{"formula": "isolated neutral Mg–Fe atom pair", "case": "zero of energy at infinitely separated atoms, lowest electronic state obtained", "xc": "scalar-relativistic CCSD(T)", "remark": "not checked against measurements", "interaction energy (0.45 Å apart) [eV]": 855.7, "interaction energy (0.5 Å apart) [eV]": 627.0, "interaction energy (0.6 Å apart) [eV]": 362.3, "interaction energy (0.7 Å apart) [eV]": 225.7, "interaction energy (0.8 Å apart) [eV]": 144.3, "interaction energy (0.9 Å apart) [eV]": 90.99}